DFT results

tetragonal (P42/nmc) phase of Hf₀.₂₅Zr₀.₇₅O₂ doped with Ca on 3.12% of cation sites, with 1.56% of the O sites vacant for charge compensation, fully relaxed Zr₂₄Hf₇CaO₆₃ supercell, one special quasi-random structure | DFT (r2SCAN) (remark: the same calculation in r2SCAN+rVV10 missed its lab check) | mean static permittivity (at fixed strain) 58.4 | lowest principal static permittivity (at fixed strain) 19.9 | middle principal static permittivity (at fixed strain) 73.9 | highest principal static permittivity (at fixed strain) 81.4
perovskite SrTiO3, (001) film at +3% biaxial strain, space group Ima2, pseudocubic axes a ≤ b, single domain at 0 K and fixed strain | DFT-PBEsol (remark: the same calculation in r2SCAN+rVV10 missed its lab check; the cell is polar, so this may be a frozen ferroelectric's response; omits the quantum motion that keeps real SrTiO3 non-polar) | mean static permittivity 54.3 | static permittivity normal to the film 69.5 | static permittivity along a 46.7 | static permittivity along b 46.7 | static permittivity along c 69.5
polar orthorhombic (Pca21) ZrO2 with Y on 12.5% of the cation sites and compensating vacancies on 3.12% of the O sites, (111) film at +2% biaxial strain, one quasi-random Zr28Y4O62 cell | DFT (r2SCAN) (remark: not checked against measurements; the polar phase is strongly distorted; a more distorted form of the stress-free polar phase is lower; linear only in small fields) | mean static permittivity (at fixed strain) 33.9 | static permittivity normal to the film (at fixed strain) 32.2 | static permittivity along the long axis a (at fixed strain) 22.6 | static permittivity along b (at fixed strain) 31.3 | static permittivity along the polar axis c (at fixed strain) 48.0
Ruddlesden-Popper Sr4Ti3O10 with 1 Al for Ti and 1 Nb for Ti in 2 formula units, lowest arrangement found, stress-free, space group C2/m, the ideal Ruddlesden-Popper cell's axes a ≤ b, single domain at 0 K and fixed strain | DFT (LDA) (remark: the same calculation in r2SCAN+rVV10 missed its lab check; its symmetry isn't settled) | mean static permittivity 57.5 | static permittivity along a 73.2 | static permittivity along b 73.5 | static permittivity along c 25.7